{"compound": "SiO₂(101) surface in the α-cristobalite phase with a silanol number of 4.9 OH/nm² (single silanols)", "system": "etch step (*O)2SiF2 + CH2F2(g) → (*O)SiF3 + *OCH2F (CH2F2 breaking the Si-O back bond; once the site has reacted with 1 HF), 1.63 nm² surface cell", "method": "RPBE//r2SCAN+rVV10", "remark": "not checked against measurements", "energy change on adsorption of the intact reactant (negative if bound) [eV]": 0.07, "energy of the product state with respect to the non-interacting reactants [eV]": 0.64, "energy of reaction from isolated reactants to product at the most favorable site sampled [eV]": 0.37}
{"compound": "Si(110) surface with each topmost Si atom bonded to one F atom", "system": "etch step (*Si)(*SiF)2SiF + H2O(g) → (*Si)(*SiF)SiF(OH) + *SiHF (H2O breaking the Si-Si chain bond), 1.25 nm² surface cell", "method": "HSE06-D3(BJ)//r2SCAN+rVV10", "remark": "not checked against measurements", "energy change on adsorption of the intact reactant (negative if bound) [eV]": -0.32, "energy of the product state with respect to the non-interacting reactants [eV]": -0.04}